{"compound": "gray tin (Sn)", "method": "r²SCAN+SOC", "remark": "doubtful", "density of electronic states g(E) within roughly 0.2 eV on either side of the Fermi level [states/eV per atom]": 0.035}
{"compound": "TaNbN2", "space_group": "P3m1", "method": "DFT (LDA)", "density of electronic states g(E) within roughly 0.2 eV on either side of the Fermi level [states/eV per atom]": 0.251}
{"compound": "HfSnO4", "space_group": "P21/m", "system": "+1% biaxial strain in the (010) plane", "method": "DFT-PBEsol", "lattice constant a [Å]": 5.491, "b lattice parameter [Å]": 3.419, "unit-cell edge length c [Å]": 7.604, "calculated density [g/cm^3]": 8.568, "mean nearest-neighbour (NN) spacing [Å]": 2.038, "shortest Hf–neighbor distance in the first coordination shell [Å]": 2.006}
{"compound": "GaAlNP", "space_group": "P3m1", "method": "DFT-PBE", "atomic volume [A^3/atom]": 15.5}